formula, symmetry, functional, result
MnF5, P21, r2SCAN+U+rVV10, G 11.4 GPa; elastic modulus 27.4 GPa; ν 0.20; density ρ 3.39 g/cm^3; incompressibility K 14.9 GPa; elastic anisotropy index Aᵁ 0.74
SrCaTe2, P63/mmc, r2SCAN+rVV10, formation energy -1.92 eV atom⁻¹
ZrMnSn, P6₃/mmc, r2SCAN meta-GGA, Sn 5p PDOS per atom integrated over occupied states 3.3; band center ε_5p − E_F of occupied Sn states -3.12 eV
YbRhIn, Pnma, r2SCAN meta-GGA, "CIELAB lightness L* 79; colour parameter a* 0.00; colour coordinate b* 3; CIE 1976 a,b chroma 3"
TiV₃Ga₂, C2/m, r2SCAN meta-GGA, mean atoms-in-molecules (AIM) basin volume for Ti 11.7 Å^3; mean atoms-in-molecules (AIM) basin volume for V 13.1 Å^3; mean atoms-in-molecules (AIM) basin volume for Ga 18.1 Å^3
LaMgAuTe₃, P2₁/m, r2SCAN shifted to the HSE06 gap with spin–orbit coupling, calculated absorption edge offset above E_g 0.08 eV; direct absorption edge (α = 10 μm⁻¹) 2.02 eV; optical absorption coefficient for vertical transitions at a wavelength of 589 nm 13 per μm; η_max of an ideal 0.5 μm thick solar cell (direct transitions only) 8.2 %
MgZn2-type LuRe₂, -, r2SCAN meta-GGA, 450 nm reflectance 56 %; 550 nm reflectance 62 %; 633 nm reflectance 65 %; 650 nm reflectance 64 %
Au₂NiAl, P4/mmm, r2SCAN meta-GGA, PDOS(E_F) of gold 5d orbitals per eV per atom of Au 0.12; PDOS(E_F) of nickel 3d orbitals per eV per atom of Ni 0.86; PDOS(E_F) of aluminum 3p orbitals per eV per atom of Al 0.44
Ti₂NiSb₂, P6₃/mmc, r2SCAN meta-GGA, Sb 5p PDOS per atom integrated over occupied states 3.8; band center ε_5p − E_F of occupied Sb states -4.06 eV
LuY₃S₄, C2/m, r2SCAN meta-GGA, ρλ along the worst axis 12.9 ×10⁻¹⁶ Ω m²
BiInS₂, P3m1, HSE06 hybrid DFT, calculated minimum direct band gap 1.76 eV; calculated band-gap energy (incl. SOC) 1.05 eV; calculated minimum direct band gap with spin-orbit coupling 1.05 eV
C₂₀H₈Cl₂N₄O₄, P2₁/c, r2SCAN+rVV10, "N 2p PDOS per atom integrated over occupied states 3.6; nitrogen 2p band centre (filled states only, valence band top at zero) -4.37 eV; Cl 3p PDOS per atom integrated over occupied states 5.1; chlorine 3p band centre (filled states only, valence band top at zero) -2.44 eV"